First-principles data

Q: What does DFT (r2SCAN) give for C on Si's site next to interstitial Cu in α-quartz SiO2 [P3221] (charge +1)?
A: The Bader charge of O (mean over 2 atoms 1.2 Å from the defect's centre) is -1.36 e, the Bader charge of O (mean over 2 atoms 2.4 Å from the defect's centre) is -1.41 e, the Bader charge of Si (one atom 2.7 Å from the defect's centre) is 3.25 e, the Bader charge of Si (one atom 2.8 Å from the defect's centre) is 3.26 e, the Bader charge of O (one atom 3.1 Å from the defect's centre) is -1.63 e and the Bader charge of O (mean over 2 atoms 3.3 Å from the defect's centre) is -1.61 e.